DFT results

LaMn2BSi2 in P4/mmm, Ga substituting for B, 1 in 4 / LDA (remark: doubtful: it includes the strain energy of another functional's geometry) / substitution energy 5.00 eV
PtPd3Ga4 in R3, Co substituting for Pd, 1 in 12 / GGA-PBEsol / substitution energy 1.18 eV
monoclinic W₃Mo₂S₇Se₃ in #8, two-dimensional structure, 2L / LDA (remark: doubtful) / ionization potential (IP) 4.99 eV
hexagonal Ni₆InSn in #187, Pd_Ni defect (site 2 of 2), substitution level 1/18 / r²SCAN-L / DOS near EF (about ±0.4 eV) 1.082 states/eV per atom
DyCo2Si2 in I4/mmm, (100) surface, 3.8 Å film / PBEsol+DMFT / largest screened d-shell local moment in the paramagnetic phase 0.276 Bohr magnetons / largest equal-time local magnetic moment of any d shell 1.404 Bohr magnetons / quasiparticle mass enhancement 1.347
hexagonal MnCoGe(101̄0) slab in #194, film 10.4 angstroms in thickness / HISS (remark: doubtful) / work function φ 4.83 eV
NbSeSI2 in P-1 / optB88-vdW (remark: doubtful: it includes the strain energy of another functional's geometry) / heat of formation -0.84 eV atom⁻¹
FrLi3S2 in P-3m1 / HSE06+BSE / median energy of optical transitions 4.692 eV
MgZnTe2 in I-42d / MS-PBEl / calculated electronic band gap 2.20 eV
monoclinic ordered PbS₀.₂₅Se₀.₇₅(001) slab in #11, film 12.1 angstroms in thickness / HISS / calculated electronic band gap 1.75 eV
trigonal Hf₂VCN₂(112̄0) slab in #156, film 9.4 angstroms in thickness / GGA-PBEsol / E_surf 2.98 J/m2
cubic Mg₂Sc₆N(111) slab in #225, film 15.7 angstroms in thickness / MACE-MPA-0 (machine-learned potential) / E_surf 1.07 J/m2
SrBa2PbTe4 in P2/m / HSEsol / calculated electronic band gap 2.55 eV
PuAl3 in R-3m, In substituting for Al (site 1 of 2), 11.1% In / GGA-PBEsol (remark: not the ground state) / DOS near EF (about ±0.4 eV) 1.708 states/eV per atom / spin polarisation near the Fermi level 73.05 % / net spin magnetization integrated over the cell 16.38 Bohr magnetons / maximum local spin moment 4.876 Bohr magnetons
hexagonal Co₃PtNi₃(0001) slab in #176, film 4.1 angstroms in thickness / GGA-PBEsol / E_surf 2.22 J/m2
orthorhombic NbNiSi(001) slab in #62, film 14.0 angstroms in thickness / PET-OMat-S (machine-learned potential) / E_surf 2.54 J/m2